DFT results

| Formula | Case | Theory | Remark | Result |
|---|---|---|---|---|
| an adlayer of dmbd on Ru/Si-terminated CsCl-type RuSi(110) | 1.7 nm² cell, dmbd: 2,3-dimethylbutadiene | rev-vdW-DF2 | not checked against measurements; a forced packing, past saturation | average adsorption energy per adsorbate at a coverage of 2.9 nm⁻² (negative if bound) -0.70 eV; average adsorption energy per adsorbate at a coverage of 4.1 nm⁻² (negative if bound) -0.09 eV |
| N(CH3)3-covered Al-terminated Al3Ti(110) | slab cell with a surface area of 1.4 nm² | rev-vdW-DF2 | not checked against measurements; at best metastable in rev-vdW-DF2 | average adsorption energy per adsorbate at a coverage of 2.9 nm⁻² (negative if bound) -0.78 eV |
| NH3 adsorbed on Al/Sc-terminated Al3Sc(111) | slab cell with a surface area of 1.16 nm² | optB88-vdW//rev-vdW-DF2 | not checked against measurements; at best metastable in rev-vdW-DF2; a forced packing, past saturation | average adsorption energy per adsorbate at a coverage of 6.0 nm⁻² (negative if bound) -0.49 eV |
| adsorbed CH3 on the (110) surface of tungsten | slab cell with a surface area of 1.14 nm² | RPBE//rev-vdW-DF2 | at best metastable in rev-vdW-DF2; a forced packing, past saturation | average adsorption energy per adsorbate at a coverage of 14.1 nm⁻² (negative if bound) -0.54 eV |
| C6H6-covered Si-terminated tetragonal MoSi2(112) | slab cell with a surface area of 1.24 nm² | optB88-vdW//rev-vdW-DF2 | not checked against measurements; the surface itself rearranges; a forced packing, past saturation | average adsorption energy per adsorbate at a coverage of 3.2 nm⁻² (negative if bound) 0.75 eV |
| an adlayer of PhEt on Mo(321) | 1.11 nm² cell, PhEt: ethylbenzene | optB88-vdW//rev-vdW-DF2 | not checked against measurements | average adsorption energy per adsorbate at a coverage of 0.9 nm⁻² (negative if bound) -2.41 eV; average adsorption energy per adsorbate at a coverage of 1.8 nm⁻² (negative if bound) -2.41 eV; average adsorption energy per adsorbate at a coverage of 2.7 nm⁻² (negative if bound) -1.89 eV; average adsorption energy per adsorbate at a coverage of 3.6 nm⁻² (negative if bound) -1.29 eV |
| adlayer of iPr-dad on Al/Ni-terminated NiAl(110) | 1.64 nm² cell, iPr-dad: 1,4-diisopropyl-1,4-diazabutadiene | r2SCAN+rVV10//rev-vdW-DF2 | not checked against measurements; at best metastable in rev-vdW-DF2; a forced packing, past saturation | average adsorption energy per adsorbate at a coverage of 3.0 nm⁻² (negative if bound) -0.52 eV |
| adsorbed PF3 on the (211) surface of rhodium | slab cell with a surface area of 1.07 nm² | RPBE//rev-vdW-DF2 | a forced packing, past saturation | average adsorption energy per adsorbate at a coverage of 7.5 nm⁻² (negative if bound) 0.02 eV |
| an adlayer of CO on Pt(111) | 1.29 nm² cell | rev-vdW-DF2 | - | average adsorption energy per adsorbate at a coverage of 0.8 nm⁻² (negative if bound) -1.92 eV; average adsorption energy per adsorbate at a coverage of 2.3 nm⁻² (negative if bound) -1.83 eV; average adsorption energy per adsorbate at a coverage of 4.7 nm⁻² (negative if bound) -1.79 eV; average adsorption energy per adsorbate at a coverage of 7.0 nm⁻² (negative if bound) -1.74 eV; average adsorption energy per adsorbate at a coverage of 9.3 nm⁻² (negative if bound) -1.65 eV; average adsorption energy per adsorbate at a coverage of 11.7 nm⁻² (negative if bound) -1.43 eV |
| adlayer of NH3 on Si-terminated IrSi(011) (axes b < a < c) | slab cell with a surface area of 1.57 nm² | RPBE//rev-vdW-DF2 | not checked against measurements | average adsorption energy per adsorbate at a coverage of 0.6 nm⁻² (negative if bound) -0.83 eV; average adsorption energy per adsorbate at a coverage of 2.5 nm⁻² (negative if bound) -0.65 eV; average adsorption energy per adsorbate at a coverage of 3.8 nm⁻² (negative if bound) -0.43 eV |
| an adlayer of AlCl on Al/Rh-terminated RhAl(110) | 1.01 nm² cell | optB88-vdW//rev-vdW-DF2 | not checked against measurements | average adsorption energy per adsorbate at a coverage of 7.9 nm⁻² (negative if bound) -2.74 eV; average adsorption energy per adsorbate at a coverage of 8.9 nm⁻² (negative if bound) -2.60 eV |
| an adlayer of chd on Ru(10-11) | 0.93 nm² cell, chd: 1,3-cyclohexadiene | rev-vdW-DF2 | not checked against measurements | average adsorption energy per adsorbate at a coverage of 2.2 nm⁻² (negative if bound) -2.46 eV; average adsorption energy per adsorbate at a coverage of 3.2 nm⁻² (negative if bound) -2.18 eV |
| NO adsorbed on Co/Si-terminated CoSi(100) | slab cell with a surface area of 1.17 nm² | r2SCAN+rVV10//rev-vdW-DF2 | not checked against measurements; the slab's lower magnetic state isn't used | average adsorption energy per adsorbate at a coverage of 0.9 nm⁻² (negative if bound) -2.53 eV; average adsorption energy per adsorbate at a coverage of 3.4 nm⁻² (negative if bound) -2.50 eV; average adsorption energy per adsorbate at a coverage of 5.1 nm⁻² (negative if bound) -2.41 eV; average adsorption energy per adsorbate at a coverage of 6.8 nm⁻² (negative if bound) -2.16 eV; average adsorption energy per adsorbate at a coverage of 8.5 nm⁻² (negative if bound) -1.93 eV; average adsorption energy per adsorbate at a coverage of 13.7 nm⁻² (negative if bound) -1.39 eV |
| adsorbed AlCl on the (111) surface of nickel | slab cell with a surface area of 0.85 nm² | r2SCAN+rVV10//rev-vdW-DF2 | not checked against measurements | average adsorption energy per adsorbate at a coverage of 9.4 nm⁻² (negative if bound) -3.46 eV; average adsorption energy per adsorbate at a coverage of 10.6 nm⁻² (negative if bound) -3.25 eV |
| CO adsorbed on Hf/N-terminated HfN(100) | slab cell with a surface area of 1.03 nm² | rev-vdW-DF2 | not checked against measurements | average adsorption energy per adsorbate at a coverage of 11.7 nm⁻² (negative if bound) -0.95 eV; average adsorption energy per adsorbate at a coverage of 13.6 nm⁻² (negative if bound) -0.80 eV; average adsorption energy per adsorbate at a coverage of 14.6 nm⁻² (negative if bound) -0.73 eV |
| an adlayer of CO on Ni-terminated δ-Ni2Si(100) (axes b < a < c) | 1.05 nm² cell | rev-vdW-DF2 | not checked against measurements | average adsorption energy per adsorbate at a coverage of 11.5 nm⁻² (negative if bound) -1.14 eV |